Formula	Symmetry	Case	Theory	Result
ordered LiHf0.5Ti0.5RhPb	P-4m2	-	HSE	median optical transition energy 3.538 eV; mixing energy relative to LiHfRhPb and LiTiRhPb in the F-43m structure 3.062 meV per atom
ordered AgBS0.5Se1.5	P1	-	GGA-PBEsol	median optical transition energy 4.720 eV
SrCaAg4Ge2S8	P222	-	evGW0@r2SCAN	median optical transition energy 6.553 eV
scandium indium chromium oxide (ScInCrO6)	Fmm2	-	HSE	median optical transition energy 6.930 eV
calcium phosphide (CaP)	P-62m	-	GGA-PBEsol	median optical transition energy 3.757 eV
Na6S2O9	I4/mmm	selenium substitutional on oxygen (6-fold site), 1 out of 18	mTASK	median optical transition energy 14.49 eV
ordered AgAlS0.5Se1.5	C2	-	BEEF-vdW	median optical transition energy 5.529 eV
bismuth tin oxide (Bi2SnO5)	Cmc2_1	-	GW (G0W0 from HSE06)	median optical transition energy 8.319 eV
HfSn2GeO8	Immm	-	TASK	median optical transition energy 11.38 eV
LiCu3ZrTe4	P-43m	-	HSE	median optical transition energy 4.909 eV
copper zinc titanium sulfide (Cu2ZnTiS4)	Pmn2_1	-	M05-2X	median optical transition energy 8.668 eV
ordered CdS0.75Se0.25	Cm	-	HSE	median optical transition energy 6.788 eV